Calculated properties

Task: estimate the r²SCAN result for an In atom (bonded to 6 O; to 5 O without the defect; 2.63 Å from the defect) at interstitial H (charge -1; as a hydroxyl; nearest metals Zn at 2.3 Å, Zn at 2.4 Å, Ga at 2.5 Å, Ga at 2.6 Å and In at 2.6 Å) in a-InGaZnO (In:Ga:Zn = 3:1:1) (remark: not checked against measurements; a learned potential made the glass; it may ionize in a larger cell; metals trap two of the electrons, and in HSE06 such forms are almost never as stable as charge +1; without the cell's charged background, about 0.2 eV higher per unit of positive charge; with the core hole its sign may differ).
Answer: initial-state ΔBE(In 1s) vs. the In mean in the defect-free film 0.20 eV and defect-induced initial-state shift in the In 1s binding energy of the same atom -0.18 eV

Task: estimate the r²SCAN result for AlN (aluminium nitride) (P63mc) (B4 structure, equitriaxial tension).
Answer: lowest acoustic tensor eigenvalue ρv² at 12% average linear strain 60.4 GPa

Task: estimate the rev-vdW-DF2 result for Al(CH3)ClF adsorbed on Al/Ir-terminated IrAl(110) (remark: this method missed its lab check).
Answer: binding energy to the surface (negative if bound) -2.07 eV and formation energy referenced to solid Al and gas-phase CH4, HCl, HF and H2 -3.86 eV

Q: What does HSE06-D3(BJ)//r2SCAN+rVV10 give for the reaction GeH4(g) + H* → GeH3* + H2(g) (exchange with a surface group; the molecule's Ge atom gives one of its own H atoms to the leaving group, and takes the surface's) at a surface Si atom on H-covered Si0.5Ge0.5(001)-2×1, coherently strained to Si (−2.0% in-plane strain) (2.36 nm² surface cell) (remark: not checked against measurements; one random arrangement of the alloy)?
A: The E_ads of the unreacted molecule (negative = bound) is -0.32 eV, the energy of the separated products relative to the separated reactants is -0.42 eV, the reaction energy from separated reactants to adsorbed products, before desorption is -0.48 eV and the desorption energy of the gaseous product is 0.06 eV.

Q: What does ωB97M-V//ωB97X-D3(BJ) give for the gas-phase dissociation In(OH)3 → In(OH)2 + OH (remark: not checked against measurements)?
A: The bond cleavage energy at 0 K is 3.52 eV.

Task: estimate the r²SCAN result for the (210) twin boundary in monoclinic ZrO2 (remark: not checked against measurements).
Answer: GBE (grain boundary energy) 1.668 J/m^2 and ΔV/A 0.16 Å

Q: What does r²SCAN give for Si on Ta's site in Ta2C (P-3m1) (remark: not checked against measurements)?
A: The dissolution energy of Si with elemental bulk Si and Ta as reference states is 3.15 eV.

Q: What does HSE06-D3(BJ)//r2SCAN+rVV10 give for ethanethiol adsorbed on OH-terminated amorphous SiO2 (4.1 OH nm⁻²) (1.45 nm² supercell) (remark: not checked against measurements; one patch of a glass that a learned potential made; the slab has a lower form)?
A: The molecular adsorption energy, E(surface + molecule) − E(surface) − E(molecule) is -0.91 eV.

Task: estimate the ωB97M-V/SMD//B3LYP-D4 with no outer waters result for the tetracation [Ir(NH3)5(H2O)]⁴⁺ in an aqueous medium (geometry: octahedral, multiplicity: 2).
Answer: E(HOMO) -12.566 eV, E_LUMO (possibly a diffuse state) -4.181 eV, solvation energy ΔE_solv in implicit solvent -3263.0 kJ/mol and electric dipole moment with respect to the center of mass 0.24 D

Q: What does HSE give for the nitrogen-on-oxygen substitutional defect in InGaZnO4 (amorphous, low density, 4.75 g/cm³) (oxygen position formerly bound to one gallium (1.82 Å) and two indium atoms (2.06, 2.11 Å)) (remark: a learned potential made the glass; not checked against measurements, and a related check on crystals missed; a single hole may be bound too weakly; one site in one model)?
A: The effective electron–electron correlation energy U is 0.52 eV.

Task: estimate the HSE06 ΔSCF on r2SCAN geometries result for the Hf_Ge defect in rutile germanium oxide (charge 0, atom: Ge with 6 O at 1.86 to 1.92 Å, 2.9 Å from the defect) (remark: such values missed their lab check).
Answer: EB(Ge 2p) − EB(Ge 2p, perfect crystal) -0.07 eV

Task: estimate the ωB97M-V//ωB97X-D3(BJ) result for the gas-phase dissociative ionization e⁻ + SnH3(SMe) → SnH2(SMe) + H⁺ + 2 e⁻ (remark: not checked against measurements).
Answer: thermochemical threshold at 0 K 16.54 eV

Q: What does r2SCAN+rVV10 give for one H2 molecule in amorphous phase of Si4O5N2 (TS at one cell's bottleneck, 7 Si/1 N/6 O ring, center 1.79 Å from nearest undisplaced glass atom, min. contact H–O 2.20 Å) (remark: a learned potential made the glass)?
A: The highest harmonic frequency of the guest (host atoms fixed) is 4490 cm⁻¹, the 2nd highest harmonic eigenfrequency of the guest with the glass immobilised is 960 cm⁻¹, the ω_harm of the guest (3rd highest mode, fixed host) is 480 cm⁻¹, the 4th highest harmonic frequency of the guest (host atoms fixed) is 320 cm⁻¹ and the 5th highest harmonic frequency of the guest (host atoms fixed) is 160 cm⁻¹.

Task: estimate the optB86b-vdW on r2SCAN geometries result for Mn impurity in TiC (titanium monocarbide) (Fm-3m) (Δμi ≤ 0 and vacancy E_f ≥ 0 as the only bounds on the rich limits, no limits from other compounds) (remark: the same calculation in r2SCAN missed its lab check; this route is in doubt).
Answer: Q (V_C mechanism, equilibrium, Ti-rich, from the most stable site) 4.17 eV and equilibrium Ea for C-vacancy-assisted diffusion from the ground-state site, C-rich 6.75 eV

Task: estimate the ωB97X-D3(BJ) result for the gas-phase reaction HfCp2Cl2 + Si(OH)(NH2)3 → Hf(OSi(NH2)3)Cp2Cl + HCl (second reactant: a molecular model of a silanol on nitride; surface modeled: silicon nitride).
Answer: Hf–Cl interatomic distance for the bond that reacts in the first reactant 2.41 Å, Mayer's bond order for the reacting hafnium-chlorine bond in the first-listed reactant 1.03, Hirshfeld partial charge on the Hf atom of the first reactant 0.51 e, length of the reacting H–O bond in the second reactant 0.96 Å and H–O Mayer bond order in the second reactant (reacting bond) 0.94

Task: estimate the RPBE//rev-vdW-DF2 result for the elementary step Rh(CH2CHCH2)(CO)2* + O* → Rh(CH2CHCH)(CO)2* + OH* on Rh(111) (remark: this method puts whole depositions too far uphill).
Answer: reaction energy with each species adsorbed separately 0.56 eV

Q: What does RPBE give for an adsorbed Ta atom on Si-terminated Ta2Si(211) (CuAl2 type) (unreconstructed) (remark: the same calculation in r2SCAN missed its lab check on pure metals' adatoms; its lowest form is Ta on Si's site plus Si adatom; another, rearranged cut of this plane is lower; this ideal face wouldn't be stable in equilibrium)?
A: The diffusion barrier across [-111] measured from the lowest-energy metastable state on the pathway is 2.06 eV and the transition state energy ETS across [-111] with the unreconstructed defect as the energy zero is 1.86 eV.

Task: estimate the rev-vdW-DF2 result for the band of the N-C stretch of CH2 bonded to C and N (mixed with the N-C stretch of CH3 bonded to N; skeletal bend at Hf bonded to three N and O; one mode per cell) at the reacting site after the step O-H* + Hf(NEtMe)4 → O-Hf(NEtMe)3* + HNEtMe on OH/H-terminated Si(100)-(2×1) (one of each per dimer, all OH on the same side of the dimer row) (cell area 1.2 nm²) (remark: the product may have lower forms).
Answer: harmonic vibrational frequency 1131 cm⁻¹

Q: What does r²SCAN give for a Ti atom (bonded to 5 N at 2.07 to 2.14 Å; 2.2 Å from the defect's centre; 2.3 Å into the electrode from the electrode's outer plane that the polarization points away from) at an N vacancy (3.5 Å into the electrode from the electrode's outer plane that the polarization points towards) in a stack of TiN(111)/orthorhombic Hf0.5Zr0.5O2/TiN(111) stack (remark: one small model of the interface; the stack's own moments are left out)?
A: The net atomic charge of Ti from Bader analysis of the ground state is 1.58 e.

Q: What does transition-state theory on r2SCAN+rVV10 (no better than guessing on published processes) give for the initial uptake of tricarbonyl(trimethylenemethane)ruthenium after the inhibitor butyltrihydroxysilane (100 Pa; a full layer wherever it stays) on adsorbate-free TiN(100) versus a-Si3N4 with coverages of 4.3 NH2 nm⁻² and 4.3 NH nm⁻² (precursor pressure at the surface 10 Pa) (remark: this method missed its lab check on sticking probabilities; first steps on ideal surfaces, not a film's selectivity; one patch of a glass that a learned potential made; the slab has a lower form; this approach missed its lab check on selectivity; uptake on Si3N4 is rough; uptake on TiN(100) may be too low)?
A: The log₁₀ of the uptake selectivity ratio, TiN(100) over Si3N4, at 150 °C is -75.4, the log₁₀ of the uptake selectivity ratio, TiN(100) over Si3N4, at 250 °C is -61.4 and the log₁₀ of the uptake selectivity ratio, TiN(100) over Si3N4, at 350 °C is -51.9.

Task: estimate the r2SCAN+rVV10 result for the reaction [S]* + AlCl3 → Cl* + [S]AlCl2* at a full inhibitor layer of butanethiol (bound by BuSH → C4H9* + S* + ½ H2; 2.7 per nm²) on clean tungsten (110) surface (1.48 nm² supercell) (remark: an unconfirmed saddle).
Answer: Al–S distance between the reacting atoms in the transition state 2.30 Å, Al–Cl distance between the reacting atoms in the transition state 2.53 Å and Cl–W distance between the reacting atoms in the transition state 2.56 Å

Q: What does PBE0-D3(BJ) give for the gas-phase reaction ZrCl3 → ZrCl2 + Cl (remark: not checked against measurements; a ground state's spin is unsure)?
A: The reaction enthalpy at 298 K is 507.2 kJ/mol and the entropy of reaction at 298 K and 1 bar is 133 J/(mol K).

Task: estimate the LAK + Boltzmann transport result for CsCl-type RuAl(110) with 8.0 F atoms per nm², deposited at random and annealed (mean of 2 samples, 101 Å² surface cell) (remark: the same calculation in r2SCAN missed its lab check on pure metals).
Answer: degree of diffuse electron scattering, 1 - p (0 when purely specular) 0.751, current-direction-averaged slope of film resistivity versus inverse thickness per surface, thick-film limit 8.22 μΩ cm nm, excess resistivity × film thickness per surface, thick-film limit, for current flow along [001] 3.85 μΩ cm nm and excess resistivity × film thickness per surface, thick-film limit, for current flow along [1-10] 12.61 μΩ cm nm

Q: What does transition-state theory on rev-vdW-DF2//r2SCAN+rVV10 give for the reaction [C4H9S]* + Ru(cymene)(chd) → [C4H9S]Ru(cymene)* + chd (Ru(cymene)(chd) = (1,3-cyclohexadiene)(p-cymene)ruthenium) at a full inhibitor layer of butanethiol (bound by BuSH → C4H9S* + ½ H2; 5.7 per nm²) on clean ruthenium (0001) surface (cell footprint 1.57 nm², gas pressure set to 10 Pa) (remark: not checked against measurements; from a constrained structure, not a true saddle; with estimated vibrations)?
A: The decadic logarithm of the rate coefficient in s⁻¹ for reaction out of the adsorbed state at 250 °C is -65.9.